Simulation summary

A surface Co atom (bonded to 9 Co, and to Cl and Mo of the adsorbate; 0.2 Å above the adsorbate-free surface's top heavy atom) beside the adsorbed product of the step MoO2Cl2 → MoOCl2* + O* on Co(0001) (clean surface) (coverage 1.19 per nm²) was studied in r2SCAN ΔSCF on r2SCAN+rVV10 geometries (remark: its lab check passed, but had no case like this; the product may have lower forms; about the mean of a spin-split line), where its Co 2p3/2 core-level shift with respect to the substrate line equals -0.10 eV, its initial-state contribution to the Co 2p3/2 core-level shift relative to the substrate peak equals -0.14 eV and its Co 2p3/2 XPS shift due to final-state effects, measured from the substrate's own peak equals 0.04 eV.
A surface Co atom (bonded to 7 Si, and to W of the adsorbate; 0.6 Å below the adsorbate-free surface's top heavy atom) beside reacted W(CO)6 (split into C5O5W (on Co and Si) and CO (on Co)) on clean Si-Co-Si trilayer-terminated CoSi2(111) (coverage 0.91 per nm²) was studied in PBEsol ΔSCF on r2SCAN+rVV10 geometries (remark: its lab check passed, but had no case like this; other products may be lower), where its Co 2p3/2 core-level shift with respect to the substrate line equals -0.18 eV.